Calculated properties

According to rVV10, In2Ga2Se2STe (Cm, #8) has a K_0 of 29 GPa.

According to N12, Hf3TiIn (Imm2) has a V/N of 20.5 Å³/atom.

At the PET-OMat-S (machine-learned potential) level, In4Ga2P3As3 (P3m1, #156) (at 1 GPa) shows a V/N of 25.7 Å³/atom.

At the HSE06 level, Hf3Ru2Au (P4/mmm, #123) shows an electronic DOS in a window of about ±0.2 eV centered on the Fermi energy of 0.392 states/eV per atom.